First-principles data

According to r²SCAN+rVV10, Ce-substituted Pca2₁ ZrO₂, 12.5% of cation sites (lattice-matched to the polar phase's (001) plane under 0% biaxial strain, own minimum-energy orientation, cation disorder from a single Zr₂₈Ce₄O₆₄ SQS) has a cell volume per cation of 34.87 Å³ and an average in-plane normal stress, (σ1 + σ2)/2, tension positive of 0.0 GPa.

According to r²SCAN+rVV10, polar orthorhombic (Pca21) HfO2 with Tb on 18.8% of the cation sites and compensating vacancies on 4.69% of the O sites (stress-free, one quasi-random Hf26Tb6O61 cell) (remark: the polar phase is strongly distorted) has a cell volume per cation of 34.17 Å³ and an average anion off-centering along the polar direction, relative to the fluorite sites of 0.147 angstrom.

At the r²SCAN+rVV10 level, antipolar o-Hf₀.₅Zr₀.₅O₂ (Pbca) with 6.25% Sr cation substitution compensated by 3.12% vacancies on the O sublattice (lattice-matched to the polar phase's (111) plane under 0% biaxial strain, own minimum-energy orientation, cation disorder from a single Hf₁₅Zr₁₅Sr₂O₆₂ SQS) shows a cell volume per cation of 33.88 Å³ and an average in-plane normal stress, (σ1 + σ2)/2, tension positive of 0.9 GPa.

At the r²SCAN+rVV10 level, polar orthorhombic (Pca21) HfO2 with Lu on 6.25% of the cation sites and compensating vacancies on 1.56% of the O sites ((001) film at -2% biaxial strain, one quasi-random Hf30Lu2O63 cell, uniform polarization reversal with oxygen crossing the cation planes, through Pbcm) shows a V/N_cation at the transition state of 32.24 Å³ and a computed energy gap (at the transition state) of 3.46 eV.

At the r²SCAN+rVV10 level, polar orthorhombic (Pca21) Hf₀.₅Zr₀.₅O₂ with Al on 3.12% of the cation sites and H on 1.56% of the anion sites (zero stress, one Zr₁₆Hf₁₅AlO₆₃H special quasirandom structure (SQS)) shows a cell volume per cation of 33.27 Å³ and an average anion off-centering along the polar direction, relative to the fluorite sites of 0.277 angstrom.

According to r²SCAN+rVV10, Sr-Ti co-doped wurtzite AlN with 12.5% Sr and 12.5% Ti on the cation sites (cell relaxed to zero stress, single Al₃₆Sr₆Ti₆N₄₈ SQS, lowest-energy polarization inversion path found with no imposed uniformity, 48 f.u.) has a V/N_cation at the transition state of 23.54 Å³, a transition-state c/a ratio of 1.599 and a computed energy gap (at the transition state) of 1.78 eV.

At the r²SCAN+rVV10 level, Pca2₁ ZrO₂ with 6.25% Ga on cation sites, compensated by vacancies on 1.56% of O sites ((111) thin film, in-plane biaxial strain 0%, one Zr₃₀Ga₂O₆₃ quasirandom supercell, homogeneous ferroelectric switching along the Pbcm path in which O²⁻ penetrates the cation planes) shows a V/N_cation at the transition state of 33.10 Å³ and a computed energy gap (at the transition state) of 3.84 eV.

At the r²SCAN+rVV10 level, Sn-substituted Pca2₁ ZrO₂, 6.25% of cation sites (lattice-matched to the polar phase's (001) plane under -2% biaxial strain, own minimum-energy orientation, cation disorder from a single Zr₃₀Sn₂O₆₄ SQS) shows a cell volume per cation of 33.91 Å³ and an average in-plane normal stress, (σ1 + σ2)/2, tension positive of -0.4 GPa.